First-principles data

Formula  Space group  System  Functional  E_f [eV]
Hg  P6/mmm, no. 191  Va_Hg^0 (14-fold site), 27-atom host supercell, chemical potentials taken from the elemental phases  DFT (PBE)  0.11